formula & symmetry & system & functional & remark & result \\
\hline
indium-doped β-Ga$_{2}$O$_{3}$ (C2/m) at a doping level of 9.5×10²⁰ cm⁻³ (2.5% of the gallium sites) & - & neutral dopant in a periodic supercell, site coordinated by 6 O, undoped r2SCAN lattice parameters, without SOC & TASK on r²SCAN geometries & not checked against measurements & theoretical E$_{g}$ (undoped host) 4.059 eV; theoretical energy gap between the highest occupied and lowest unoccupied bands of the doped cell on the k-point mesh 4.070 eV \\
bare NiAl(110) & - & C atom (bonded to 3 H and Al; one of 2 alike) of intact adsorbed AlMe3, coverage 1.08 per nm² & RPBE ΔSCF on r²SCAN+rVV10 geometries & its lab check passed, but had no case like this & C 1s core-level binding energy (CLBE, Fermi-level reference, aligned to one measured peak) 282.85 eV \\
CaAl$_{2}$Si$_{2}$ & P-3m1 & after r2SCAN structural relaxation & LAK & its Fermi surface is small, so slight doping could change this greatly & Sharvin conductance per unit area through the (0001) plane 0.00975 ×10¹⁵ S/m²; Sharvin conductance per unit area through the (10-10) plane 0.0173 ×10¹⁵ S/m²; Sharvin conductance per unit area through the (11-20) plane 0.0175 ×10¹⁵ S/m²; Sharvin conductance per unit area through the (10-11) plane 0.0163 ×10¹⁵ S/m² \\
dissociation of adsorbed Si$_{3}$H$_{8}$ into SiH$_{3}$SiH$_{2}$SiH$_{2}$* and H* on Si-terminated CoSi$_{2}$(111) & - & - & optB88-vdW//rev-vdW-DF2 & the same calculation in rev-vdW-DF2 missed its lab check; an adsorbed state has a lower form, perhaps behind a barrier; the saddle is mainly another motion than the bond's breaking & forward activation barrier from the adsorbed reactant 0.37 eV \\
clean Cu(111) & - & reaction Hf(NMe2)4 → Hf(NMe2)3* + NMe2* (Hf(NMe2)4 = tetrakis(dimethylamido)hafnium) at a full inhibitor layer of hexanethiol (bound by HexSH → C6H13S* + ½ H2; 6.1 per nm²), less one molecule per cell,, lateral cell area 1.48 nm², under 10 Pa of gas & transition-state theory on optB88-vdW//r²SCAN+rVV10 & not checked against measurements; a surface atom is drawn up, over an unknown barrier; from a constrained structure, not a true saddle; its electronic state is in doubt; with estimated vibrations & log10[k(250 °C)/s⁻¹] for the adsorbed precursor state reacting -29.4 \\
diamond cubic Si & Fd-3m & Al on Si's site next to interstitial Fe, charge 0, spin 3/2, about Cs symmetry, nucleus: Fe with 9 Si at 2.45 to 2.80 Å and 1 Al at 2.46 Å, part of the defect and with the most spin & hybrid DFT (HSE06) & transition-metal guests' couplings missed their lab check; the orbital term is left out, and may be large & isotropic component of the ⁵⁷Fe A tensor -14.8 MHz; anisotropic ⁵⁷Fe hyperfine coupling constant b (A∥ = a + 2b) 2.27 MHz \\
gaseous SiBr3N(CH3)2 & - & partial pressure 10 Pa in 100 Pa of N$_{2}$ & unimolecular rate theory on r²SCAN-D4//PBE0-D3(BJ) & the same calculation in ωB97M-V missed its lab check on main-group rates & common logarithm of the upper bound to the total one-step unimolecular thermal decomposition rate in s⁻¹ at 100 °C -25.4; common logarithm of the upper bound to the total one-step unimolecular thermal decomposition rate in s⁻¹ at 200 °C -15.9; common logarithm of the upper bound to the total one-step unimolecular thermal decomposition rate in s⁻¹ at 300 °C -9.7; common logarithm of the upper bound to the total one-step unimolecular thermal decomposition rate in s⁻¹ at 400 °C -5.3; temperature at which the upper bound on the total single-step unimolecular decomposition rate constant reaches 0.01 s⁻¹ 505 °C \\
gaseous BF2I & - & name: difluoroiodoborane & ωB97M-V without VV10//ωB97X-D3(BJ) & - & total dipole moment 0.45 D \\
tetragonal P42/nmc ZrO$_{2}$ with Sr substituting 6.25% of the cation sites and charge-compensating vacancies on 3.12% of the O sites & - & on a (001) polar-phase template at 0% epitaxial strain, in its own energetically favored orientation, one Zr$_{30}$Sr$_{2}$O$_{62}$ quasirandom configuration & r²SCAN+rVV10 & the tetragonal cell is distorted, and is tetragonal only on average & mean net Bader charge of Sr 1.60 e; mean net Bader charge of Zr 2.69 e; mean net Bader charge of O -1.35 e \\
gas-phase dissociation W(NMe2)⁻ → W⁻ + NMe2 & - & - & ωB97M-V//ωB97X-D3(BJ) & not checked against measurements & E$_{diss}$ at 0 K 2.95 eV \\
complex of F with a Si dangling bond (three Si neighbors) in the vicinity of the Si(001)/SiO$_{2}$ interface & - & d$_{int}$ = 0.8 Å (in Si, from interface #2) & DFT (r2SCAN) & one site in one model; the site was built around H, so may be tight; a lower structure may be missing; not checked against measurements & fluorine binding energy at ε$_{F}$ = ε$_{VBM}$(Si), taking interstitial F at a depth of 7.0 Å in Si as the reference (positive when binding is favourable) 2.53 eV; binding energy relative to interstitial F at a depth of 7.0 Å in the Si (positive if bound) with the Fermi level at Si midgap 2.91 eV; energy cost of moving the bound F to an interstitial site 7.0 Å into the Si when the Fermi level lies at the Si conduction band minimum (CBM) 2.78 eV \\
non-crystalline InGaZnO$_{4}$ formed by cooling at 270 kelvin per picosecond & - & O atom (bonded to 1 In and 3 Zn; to 1 In, 1 Ga and 2 Zn without the defect; 2.29 Å from the defect) at an O vacancy (charge 0; the missing O was bonded to 1 In, 1 Ga and 2 Zn; nearest metals Zn at 1.7 Å, Zn at 1.7 Å, Ga at 1.7 Å, In at 2.4 Å and In at 3.4 Å) & HSE06 on r²SCAN geometries & such values missed their lab check; a learned potential made the glass; includes a lasting rearrangement of the glass & C_Q(¹⁷O) 3.79 MHz \\
Al$_{7}$BN$_{8}$ & Cm & C$_{\mathrm{N}}$, ordered alloy, lattice site 2a, coordination shell B ×1, Al ×3 at avg. 1.83 Å & DFT (r2SCAN) & - & no. of unpaired e⁻ (charge +3) 0.0; no. of unpaired e⁻ (charge +2) 1; no. of unpaired e⁻ (charge 0) 1; no. of unpaired e⁻ (charge -1) 0.0; on-site magnetic moment of C in the +2 charge state, integrated over the PAW sphere 0.32 μB; on-site magnetic moment of C in the 0 charge state, integrated over the PAW sphere 0.34 μB \\
surface reaction AlH$_{3}$Cl(ads) + Rh(CO)$_{2}$(ads) → RhH(CO)$_{2}$(ads) + AlH$_{2}$Cl(ads) on Al/Rh-terminated RhAl(110) & - & - & harmonic transition-state theory on RPBE//rev-vdW-DF2 & the saddle has no imaginary mode on a rigid slab & common logarithm of the rate constant of the forward reaction in s⁻¹ per site, at 200 °C and unit coverages 3.6; common logarithm of the rate constant of the forward reaction in s⁻¹ per site, at 300 °C and unit coverages 5.2; common logarithm of the rate constant of the forward reaction in s⁻¹ per site, at 400 °C and unit coverages 6.4; log10 of the reverse rate constant in s⁻¹ at 300 °C, per site at unit coverages 1.4 \\
amorphous In-Ga-O with In:Ga = 2:1 & - & O atom (bonded to 3 In and 1 Ga; 3.76 Å from the defect) at an O vacancy (charge +2; the missing O was bonded to 1 In and 2 Ga; nearest metals Ga at 2.1 Å, In at 2.4 Å, Ga at 2.6 Å, In at 3.3 Å and In at 3.3 Å) & HSE06 on r²SCAN geometries & such values missed their lab check; a learned potential made the glass & C_Q(¹⁷O) -1.99 MHz \\
gaseous Sc(NH2)3 & - & name: triamidoscandium & ωB97X-D3(BJ) & - & E$_{ZPE}$ 1.982 eV \\